The band of the O-H stretch of weakly hydrogen-bonded OH bonded to Si (the lower in wavenumber of 2 such; one mode per cell) at the reacting site before the step In-O-H* + HfCl4 → In-O-HfCl3* + HCl (earlier: InMe3 binds at O-H and loses Me as CH4, then H2O replaces the grafted group's Me with OH, releasing CH4 (twice)) on α-cristobalite SiO₂(101) surface with 4.9 single silanol groups per nm² (cell area 1.6 nm²) was studied in r2SCAN+rVV10, where its ⟨d⟩ of the stretching bonds equals 0.967 angstrom, its Cartesian interatomic force constant along the bond equals 47.5 eV/Å² and its H···O hydrogen-bond length equals 2.38 angstrom.